Computed values

1. Si migration along the Σ5 (210)[001] symmetric tilt grain boundary in fcc Ir: DFT (PBEsol) (remark: the same calculation in r2SCAN missed its lab check) ΔE for moving the solute from its most stable bulk Ir site to the segregation site (negative = downhill) -1.28 eV